Calculated properties

La2Pd4Ga3Al (P-4m2), neutral Pd vacancy (site 3 of 3), 30-atom cell, from the pure elements | DFT-HSE06 (remark: doubtful: it includes the strain energy of another functional's geometry) | formation enthalpy: 2.43 eV
Mo-Pt compound MoPt3 (No. 123), V_{Pt}^{×} center (next to 12 Pt), 36-atom cell, Mo-rich growth conditions | PET-MAD-S 1.6 (machine-learned potential) | formation enthalpy: 1.21 eV
CuNi5Te8 (I-4m2), neutral Ni vacancy (4-fold site), 28-atom cell, from the pure elements | DFT (LDA) (remark: doubtful: it includes the strain energy of another functional's geometry) | formation enthalpy: 0.16 eV
tin germanide (Sn5Ge7) (No. 156), V_{Ge}^{×} center (site 7 of 7), 36-atom cell, Sn-rich growth conditions | DFT (LDA) (remark: doubtful: it includes the strain energy of another functional's geometry) | formation enthalpy: 1.73 eV
strontium silver bismuth fluoride (SrAg2BiF8) (No. 2), Ag_{i}^{×} center, 36 atoms per supercell, pure elements as reference | OFR2 (remark: doubtful: it includes the strain energy of another functional's geometry) | formation enthalpy: 0.47 eV
Ta-Au-Cu compound TaAu2Cu (No. 123), O_{i}^{×} center, 32 atoms per supercell, pure elements as reference | DFT-PBEsol | formation enthalpy: -1.86 eV
Al3PAsSb (No. 20), V_{Sb}^{×} center, 24 atoms per supercell, pure elements as reference | DFT-PBEsol (remark: doubtful: it relaxed to a cell whose proportions differ from the given one's by over 8%) | formation enthalpy: 3.13 eV
yttrium scandium aluminum nitride (Y2Sc3AlN6) (No. 5), V_{N}^{×} center (site 1 of 3), 48 atoms per supercell, pure elements as reference | mBEEF (remark: doubtful: it includes the strain energy of another functional's geometry) | formation enthalpy: 3.48 eV
Zr-Zn compound Zr2Zn3 (No. 127), Zn_{Zr}^{×} center, 30-atom cell, Zr-rich growth conditions | PET-OMAD-S (machine-learned potential) | formation enthalpy: 1.52 eV
Y-Ti-Pd compound YTi3Pd12 (No. 123), V_{Ti}^{×} center (site 2 of 2), 32 atoms per supercell, pure elements as reference | DFT-PBEsol | formation enthalpy: 4.24 eV
cadmium indium selenide (No. 121), In_{Cd}^{×} center, 28 atoms per supercell, pure elements as reference | DFT-PBEsol | formation enthalpy: 0.72 eV
Cs4O5At (No. 79), V_{O}^{×} center (site 2 of 2), 30 atoms per supercell, pure elements as reference | DFT-PBEsol | formation enthalpy: 0.47 eV
wurtz-stannite MnCu2SiS4, V_{Mn}^{×} center, 32 atoms per supercell, pure elements as reference | DFT (LDA) (remark: doubtful: it includes the strain energy of another functional's geometry) | formation enthalpy: 1.65 eV
Mg3Ag3Sn (P63/m), neutral Sn vacancy, 28-atom cell, from the pure elements | optB88-vdW (remark: doubtful: it includes the strain energy of another functional's geometry) | formation enthalpy: 0.96 eV
potassium lead hafnium selenide (K2PbHfSe4) (No. 10), Se_{i}^{×} center, 32 atoms per supercell, pure elements as reference | WC (remark: doubtful: it includes the strain energy of another functional's geometry) | formation enthalpy: 0.58 eV
lead cadmium mercury selenide (PbCd2Hg2Se5) (No. 1), V_{Se}^{×} center (next to 1 Cd, 1 Hg and 2 Pb), 30 atoms per supercell, pure elements as reference | AM05 (remark: doubtful: it includes the strain energy of another functional's geometry) | formation enthalpy: 1.06 eV
Mg-Hf-Al compound MgHf12Al3 (No. 123), V_{Hf}^{×} center (site 2 of 5), 32 atoms per supercell, pure elements as reference | DFT-r2SCAN | formation enthalpy: 2.07 eV
Co3PdNi2 (P-6m2), neutral Co vacancy (next to 6 Co, 3 Ni and 3 Pd), 54-atom cell, from the pure elements | DFT-r2SCAN | formation enthalpy: 1.56 eV
TlRuTeO6 (No. 149), Li_{i}^{×} center, 27 atoms per supercell, pure elements as reference | DFT-PBEsol | formation enthalpy: -2.75 eV
Hf2Mo3Si (P63/mmc), neutral Mo vacancy, 36-atom cell, from the pure elements | PET-OMAD-S (machine-learned potential) | formation enthalpy: 2.38 eV
Bi2Sb2S3 (No. 166), S_{Sb}^{×} center, 28 atoms per supercell, pure elements as reference | r2SCAN+D3(BJ) | formation enthalpy: 0.10 eV
Cd2SSe (No. 160), V_{Se}^{×} center (site 1 of 4), 48 atoms per supercell, pure elements as reference | DFT-r2SCAN | formation enthalpy: 2.92 eV
Sr-Ag-Ga compound Sr2AgGa (No. 123), V_{Ga}^{×} center, 32 atoms per supercell, pure elements as reference | SOGGA11 (remark: doubtful: it includes the strain energy of another functional's geometry) | formation enthalpy: 0.37 eV
Pb8S5Se3 (No. 2), Se_{Pb}^{×} center (site 4 of 4), 32 atoms per supercell, pure elements as reference | PET-OMAD-S (machine-learned potential) | formation enthalpy: 2.19 eV